| crystal | functional | surface energy σ [J/m²] | clearing chemical potential [eV] | distance to the nearest phase transition [eV] | energy of the segregated relative to the unsegregated state [eV] |
|---|---|---|---|---|---|
| B in Si(001) under −2.3% strain exposed to Sb at Δμ_Sb = −0.02 eV | r2SCAN | 0.340 | -1.01 | 0.99 | 0.538 |